First-principles data

crystal	space group	functional	result
CoPd₂	Pnma	r2SCAN meta-GGA	magnetization 0.78 T; spin polarization of the density of states at the Fermi level -54 %
Zn₅Ge	Cmmm	r2SCAN meta-GGA	⟨V_Bader⟩(Zn) 14.4 Å3; ⟨V_Bader⟩(Ge) 19.1 Å3
SrSbAs	P21/m	r2SCAN+rVV10	interband contribution to ε2 at 3 eV 10; interband contribution to ε2 at 5 eV 8.2
Ba2CaLaSe4	P2/m	r2SCAN+rVV10	⟨V_Bader⟩(Ba) 28.0 Å3; ⟨V_Bader⟩(Ca) 14.6 Å3; ⟨V_Bader⟩(La) 23.3 Å3; ⟨V_Bader⟩(Se) 38.5 Å3